First-principles data

Within r2SCAN, rubidium gold fluoride (RbAuF$_6$) in R$\bar{3}$ ((0001) plane strained biaxially by +1%) is found to have an E(ε) − E(0) of -0.133 meV atom⁻¹ and a half-trace of the in-plane stress tensor (compression negative) of 0.475 GPa.
Li$_2$RbBrCl$_2$ in Immm was studied in LDA, where its formation energy from the elements equals -1.99 eV/atom.
Zn2CdHg2Se2Te3 in P1 (Cm order with 46% unlike pairs) was studied in r²SCAN0, where its calculated bandgap energy equals 1.76 eV.
Within MACE-MPA-0 (machine-learned potential), Y$_2$Pt$_3$PdGa$_2$ intermetallic in P3m1 is found to have an average volume per atom of 19.2 Å3/atom.